Computed values

When a pair of substitutional Al and Cl atoms on the Mo sublattice of Mo (Im-3m) (108-site cell, d_pair = 2.85 Å, site-to-site distance 3.15 Å, 4 host neighbors in common) is calculated with r²SCAN (remark: this method missed its lab check on indium's pairs in Cu and Ag; may not be converged with the k-mesh), the binding energy (positive if they attract) is -0.045 eV.